First-principles data

Task: estimate the r2SCAN+rVV10 result for polar o-HfO$_{2}$ co-doped with cation-site V (6.25%) and anion-site N (3.12%) (stress-free, one quasi-random Hf30V2O62N2 cell).
Answer: CN_eff(V) 3.8, mean bond length of vanadium atoms 1.831 Å, CN_eff(Hf) 6.7, mean bond length of hafnium atoms 2.126 Å, CN_eff(O) 3.4 and mean bond length of oxygen atoms 2.118 Å